DFT results

When an N atom (in C8H26N4Zr; bonded to H, 2 C and Zr; donating an H bond to O; one of 2 alike) of reacted Zr(NMe2)4 (turned into C8H26N4Zr (with H2 from the slab, on O)) on hydroxylated anatase TiO₂(001) surface (4.7 terminal OH/nm²) (adsorbed at an areal density of 0.78/nm²) is calculated with r²SCAN+rVV10 (remark: the real surface's full reconstruction is left out; other products may be lower), the bond length d(N-H) is 1.03 Å, the bond length d(N-C) is 1.48 Å, the bond length d(N-Zr) is 2.38 Å, the H···acceptor distance of the hydrogen bond donated to O is 1.82 Å and the height above the topmost non-hydrogen atom of the adsorbate-free surface is 1.7 Å. We ran r²SCAN+rVV10 on a surface N atom (bonded to H and 2 Si; 0.4 Å below the adsorbate-free surface's top heavy atom; one of 2 alike) beside reacted SiH2(NHtBu)2 (split into C8H19N2Si (on N and Si), H (on Si) and 2 × H (on N)) on bare β-Si3N4(0001) (coverage 0.67 per nm²) (remark: the surface is metastable, as it has a lower form; other products may be lower) and found that its bond length d(N-H) is 1.01 Å and its bond length d(N-Si) is 1.68 Å.